Computed values

Task: estimate the PET-OMAD-S (machine-learned potential) result for YAlN2 (P3m1, No. 156) (at a pressure of 6 GPa).
Answer: atomic volume 13.5 Å3/atom